bare Rh(111), surface Rh atom (bonded to H and 9 Rh, and to Cl of the adsorbate; 0.1 Å above the adsorbate-free surface's top heavy atom) beside the adsorbed product of the step SiH2Cl* → SiH2* + Cl* (earlier: SiH2Cl2 dissociates at its bond to Cl), coverage 1.01 per nm²; RPBE ΔSCF on r2SCAN+rVV10 geometries (remark: its lab check passed, but had no case like this; the product may have lower forms); core-level Rh 3d5/2 binding energy (from the Fermi level, calibrated to one measured line) 306.87 eV; core-level Rh 3d5/2 binding-energy shift (relative to the substrate's own line) -0.35 eV